Compound; Symmetry; System; Method; Average lattice constant a (per host unit cell) [Å]; Atomic magnetic moment of manganese [Bohr magnetons]
TiN; Fm-3m; ordered substitutional alloy with Mn occupying 1/8 of the Ti sites, neutral Ti7MnN8 cell of symmetry Fm-3m; DFT-r2SCAN; 4.245; 3.93